With r²SCAN, we obtain for hexagonal YPd2Al3 [P6/mmm, No. 191] a ρph(300 K) along the best-conducting direction (r2SCAN) of 10.75 μΩ-cm, a r2SCAN electrical resistivity anisotropy ratio (max/min) of 1.6, a r2SCAN electron-phonon resistivity at 77 K in the Ziman approximation of 2.22 μΩ-cm, a temperature coefficient of resistivity (TCR) due to electron-phonon scattering at 300 K of 0.37 % per K, a Drude momentum relaxation time at T = 300 K calculated with r²SCAN of 11.5 fs and a Drude plasma frequency calculated with r2SCAN of 5.45 eV.
With r²SCAN, we obtain for rhombohedral HgHfF6 [R-3, No. 148] (gap: own, wavelength: 589, thickness: 500) a theoretical optical absorption edge minus bandgap of 0.56 eV, a theoretical Kane energy at the minimum direct band gap of 0.00 eV, a polarization anisotropy of the absorption onset of 0.01 eV, an α(589 nm) of 0.00 per μm, a maximum theoretical power conversion efficiency (PCE) of a solar absorber layer 500 nm thick of 0.0 % and an optical constant n at 589 nm of 1.60.
Calculations on rhombohedral Na5PdSb2 [R-3m, No. 166] with r²SCAN yield a ρ of 3.65 g/cm^3, an energy above the convex hull of competing phases of 71 meV atom⁻¹, an atomization energy per atom of 2.30 eV atom⁻¹ and a N(EF) of 0.36 per eV per atom.
With r2SCAN+rVV10, we obtain for monoclinic Ra3Ga2Se6 [C2/c, No. 15] a net spin moment of 0.00 Bohr magnetons per atom.
With r²SCAN, we obtain for ScMgSn [I4/mmm] a volume of 22.9 Å3/atom.
With rev-vdW-DF2, we obtain for tetragonal MgGa2Te4 [I-4, No. 82] a net spin moment of 0.00 Bohr magnetons per atom.
Calculations on LiGeI3 [P1] with r2SCAN+rVV10 yield a pressure derivative of the average refractive index (dn/dP) of 230.88 10⁻³ per GPa, a largest stress-optical coefficient of 392.56 per TPa, a maximum acousto-optic figure of merit M2 for longitudinal waves of 6142.4 10⁻¹⁵ s³/kg and a maximum Brillouin figure of merit n⁷p²/(ρv) of 28245 10⁻⁹ m² s/kg.
Calculations on BiSBr [P3m1] with r2SCAN+D4 yield a net spin moment of 0.00 Bohr magnetons per atom.
Calculations on hexagonal BiNbS2 [P-6m2, No. 187] with r²SCAN yield a hyperbolic bandwidth of 0.62 eV, a C* of 6, a L* of 71, an a* of 5, a CIELAB b* of -3 and a smallest principal value of ħω_p of 1.60 eV.
With a fit to the RPA's screening (on r2SCAN's bands), we obtain for rhombohedral Ca2AsCl [R-3m, No. 166] a range-separation parameter of the model dielectric function of 1.21 Å⁻¹.
Calculations on hexagonal Ra2ZnSi [P63/mmc, No. 194] with PBEsol yield a net spin moment of 0.00 Bohr magnetons per atom.
Calculations on rhombohedral NiPdTe2 [R3m, No. 160] with r²SCAN yield a ρ of 7.97 g/cm^3, an energy above the convex hull of competing phases of 89 meV atom⁻¹, an atomization energy per atom of 3.53 eV atom⁻¹ and a N(EF) of 0.52 per eV per atom.